Crystal; Functional; Result
In0.25Ga0.75As0.6875Sb0.3125–In0.3125Ga0.6875As0.5Sb0.5 heterointerface (substrate: InP(001)); HSE06 + SOC; "conduction band lineup (In0.3125Ga0.6875As0.5Sb0.5 measured from In0.25Ga0.75As0.6875Sb0.3125) 0.117 eV; valence band lineup (In0.25Ga0.75As0.6875Sb0.3125 measured from In0.3125Ga0.6875As0.5Sb0.5) -0.198 eV; calculated band gap of In0.25Ga0.75As0.6875Sb0.3125 0.550 eV; calculated band gap of In0.3125Ga0.6875As0.5Sb0.5 0.469 eV"
In0.125Ga0.875As0.4375Sb0.5625–AlAs heterointerface (substrate: In0.25Al0.75As(001)); HSE06 + SOC; "conduction band lineup (AlAs measured from In0.125Ga0.875As0.4375Sb0.5625) 0.0486 eV; valence band lineup (In0.125Ga0.875As0.4375Sb0.5625 measured from AlAs) 1.15 eV; calculated band gap of In0.125Ga0.875As0.4375Sb0.5625 0.628 eV; calculated band gap of AlAs 1.82 eV"
Ge0.9375Si0.0625–Ge0.375Si0.625 heterointerface (substrate: Si0.375Ge0.625(001)); HSE06 + SOC; "conduction band lineup (Ge0.375Si0.625 measured from Ge0.9375Si0.0625) -0.398 eV; valence band lineup (Ge0.9375Si0.0625 measured from Ge0.375Si0.625) 0.478 eV; calculated band gap of Ge0.9375Si0.0625 0.769 eV; calculated band gap of Ge0.375Si0.625 0.849 eV"
GaAs0.5Sb0.5/AlAs on In0.048Ga0.952As(001); HSE06 + SOC; "conduction band lineup (AlAs measured from GaAs0.5Sb0.5) -0.116 eV; valence band lineup (GaAs0.5Sb0.5 measured from AlAs) 1.29 eV; calculated band gap of GaAs0.5Sb0.5 0.804 eV; calculated band gap of AlAs 1.98 eV"